{"formula": "ScCu4ZnAl2", "sg": "P4/mmm", "case": "neutral Cu vacancy, 32-atom cell", "xc": "HSE06", "density of states N(E) averaged over approximately EF ± 0.4 eV [states/eV per atom]": 0.271}
{"formula": "Hf2Mo3Si", "sg": "P63/mmc", "case": "zirconium at the hafnium position (Zr_Hf), Zr doping level: 8.33%", "xc": "HSE06", "density of states N(E) averaged over approximately EF ± 0.4 eV [states/eV per atom]": 0.580}
{"formula": "AuNiPt3Sc", "sg": "R3m", "xc": "r2SCAN", "density of states N(E) averaged over approximately EF ± 0.4 eV [states/eV per atom]": 0.643, "modulus of rigidity (Hill average) [GPa]": 78.33, "E_VRH [GPa]": 207.6, "Poisson's ratio (Voigt–Reuss–Hill average)": 0.325, "longitudinal wave velocity of the polycrystalline aggregate [km/s]": 4.438, "polycrystalline shear wave velocity [km/s]": 2.258}
{"formula": "ordered Hf2.5Ti2.5Ge3", "sg": "Amm2", "case": "neutral interstitial oxygen (O_i), 32-atom host supercell", "xc": "HSE06", "density of states N(E) averaged over approximately EF ± 0.4 eV [states/eV per atom]": 0.378}